[PET-OMAD-S (machine-learned potential)] NbTa2W3 in R-3m: G_VRH = 85.01 GPa, Young's modulus (Voigt–Reuss–Hill average) = 227.7 GPa, c11 = 368.9 GPa, c12 = 187.4 GPa, c13 = 168.6 GPa, c33 = 344.2 GPa
[PBEsol] AsPRb2Zn2 in P-3m1, 2 + 2 superlattice: elastic-constant Debye temperature T_D = 269.4 K
[HSE06] AuCsTe in Cmcm: directionally averaged hole effective mass (harmonic mean) = 0.695 m₀
[r2SCAN] ordered ZnS0.5Se0.5 in I-42d: formation energy per atom = -0.91 eV atom⁻¹
[rVV10] AgAl4CoNiPt in Pmmm, 1 + 1 superlattice: volume per atom = 13.8 A^3/atom
[HSE06+BSE] Li2MnCl4 in Cmmm: E_b^exc of the direct-exciton ground state = 1.277 eV, energy of the lowest optically active exciton = 5.143 eV, BSE refractive index at 589 nm = 1.812
[HSE06] BiNb2O8Sb in Cm, 2 + 2 superlattice: volume per atom = 13.9 A^3/atom
[r2SCAN] Ba2NbO6Zr in Pmma, 2 + 2 superlattice: mean nearest-neighbour (NN) distance of niobium for a coordination number of 6 = 2.055 Å